Q: What does DFT-r2SCAN give for Ti substituting for Sc at the coincidence interface of Al3Sc(111) with Si-terminated 3C-SiC(111) (one solute atom per 1.16 nm², matched at 4:13 surface cells, rotated by 13.9°, SiC strained by 4.1% and 4.1%) (remark: not checked against measurements; an idealized interface, with no sites tried inside the SiC)?
A: The min E<sub>seg</sub> vs. substitutional solute in bulk Al<sub>3</sub>Sc (E<sub>seg</sub> < 0: segregation favored) is -0.80 eV.

Task: estimate the DFT-r2SCAN result for W substituting for Sc at the Σ11 (113)[1-10] symmetric tilt grain boundary in L12 Al3Sc (substituting on the most compressed Sc site, one solute atom per 1.11 nm²) (remark: not checked against measurements).
Answer: E<sub>seg</sub> vs. substitutional solute in bulk Al<sub>3</sub>Sc (E<sub>seg</sub> < 0: segregation favored) -0.26 eV

Q: What does RPBE give for S_Al at the CSL interface between Al<sub>3</sub>Sc(111) and wurtzite AlN(000-1) with N termination of the AlN (one solute per 1.16 nm² of interface, lattice-matched at 4:13 surface cells with a 13.9° twist, mismatch strain of 3.2% and 3.2% taken up by AlN) (remark: not checked against measurements; an idealized interface, with no sites tried inside the AlN; the solute relaxes over 1 Å off that site)?
A: The min E<sub>seg</sub> vs. substitutional solute in bulk Al<sub>3</sub>Sc (E<sub>seg</sub> < 0: segregation favored) is -1.70 eV.

Task: estimate the DFT-r2SCAN result for an atom of nickel replacing scandium at the coincidence interface joining the (111) face of Al<sub>3</sub>Sc to the (0001) face of titanium (in place of scandium at 3.1 Å from the interface, solute coverage of one atom per 0.87 nm², 1 surface cells matched to 4, twisted by 0°, titanium under -1.6% and -1.6% strain) (remark: not checked against measurements; an idealized interface, with no sites tried inside the Ti).
Answer: E<sub>seg</sub> vs. substitutional solute in bulk Al<sub>3</sub>Sc (E<sub>seg</sub> < 0: segregation favored) 0.05 eV

Task: estimate the RPBE result for Ni substituting for Sc at the coincidence interface of Al3Sc(111) with O-terminated α-quartz SiO2(0001) (one solute atom per 0.87 nm², matched at 3:4 surface cells, rotated by 30°, SiO2 strained by 1.7% and 1.7%) (remark: not checked against measurements; an idealized interface, with no sites tried inside the SiO2; the partner has distorted; a lower structure may exist; the solute relaxes over 1 Å off that site).
Answer: min E<sub>seg</sub> vs. substitutional solute in bulk Al<sub>3</sub>Sc (E<sub>seg</sub> < 0: segregation favored) -0.91 eV